## ZnTe (F-43m) with P on 1.56% of the Te sites (2.8×10²⁰ cm⁻³), periodic array of neutral dopants, at the undoped r2SCAN+rVV10 lattice, no spin-orbit coupling
r2SCAN meta-GGA results
remark: not checked against measurements
conduction band energy at the L point with respect to the CBM in the pristine host: 0.355 eV
doping-induced shift of the L valley relative to the conduction band edge: 0.009 eV

## heavily doped GaP (F-43m) with 3.12% substitution of Ga by Ge ([Ge] = 7.7×10²⁰ cm⁻³), periodic neutral impurities, r2SCAN lattice of the undoped host, spin-orbit coupling neglected
r2SCAN meta-GGA results
remark: not checked against measurements; its carriers are neither clearly free nor bound
conduction band energy at the L point with respect to the CBM in the pristine host: 0.184 eV
conduction band energy at the Γ point with respect to the CBM in the pristine host: 0.486 eV

## heavily sulfur-doped GaP (F-43m, 1.5×10²¹ dopant atoms/cm³ on 6.25% of the phosphorus sites), periodic neutral impurities, r2SCAN lattice of the undoped host, spin-orbit coupling neglected
r2SCAN meta-GGA results
remark: not checked against measurements
conduction band energy at the L point with respect to the CBM in the pristine host: 0.186 eV
doping-induced shift of the L valley relative to the conduction band edge: -0.007 eV
conduction band energy at the Γ point with respect to the CBM in the pristine host: 0.485 eV
doping-induced shift of the Γ valley relative to the conduction band edge: -0.104 eV

## heavily doped GaSb (F-43m) with 1.56% substitution of Ga by Cd ([Cd] = 2.7×10²⁰ cm⁻³), ordered neutral dopants, r2SCAN+rVV10 lattice parameters of the pristine host, spin-orbit coupling neglected
TASK on r2SCAN geometries results
remark: not checked against measurements
conduction band energy at the L point with respect to the CBM in the pristine host: 0.217 eV
doping-induced shift of the L valley relative to the conduction band edge: -0.002 eV
energy of the Δ valley (0.81 of the way from Γ to X) above the conduction band minimum in the undoped host: 0.670 eV
change from undoped to doped in the band-edge-referenced energy of the conduction valley 0.81 of the way from the zone centre to X: -0.001 eV